First-principles data

CrNi2Ga2 intermetallic (P2/m)
functional: r²SCAN
remark: the magnetic order is undecided
maximum on-site magnetic moment: 2.46 μ_B
Js: 0.06 T
abs(P(EF)): 2 %

potassium vanadium hydride KVH3 (Pm-3m), (210) facet
functional: r2SCAN+rVV10
specific surface energy: 1.0 J m-2

WSbO5 (P1)
functional: r2SCAN+rVV10
average volume per atom: 13 Å3/atom

Y2TiN2 (I4/mmm)
functional: PET-OMat, harmonic, on a structure that the potential relaxed and DFT didn't
wavenumber of the lowest-lying q = 0 optical phonon computed with an ML potential (negative for an unstable mode): 160 cm^-1
maximum phonon frequency at Γ from a machine-learned interatomic potential (no NAC): 576 cm^-1
lowest cell-doubling zone-boundary phonon frequency (MLIP, imaginary modes shown as negative): 93 cm^-1
most negative phonon frequency (MLIP, 0 if no imaginary modes): 0 cm^-1
MLIP maximum phonon frequency: 576 cm^-1
first moment of the normalised phonon DOS from a machine-learned potential: 285 cm^-1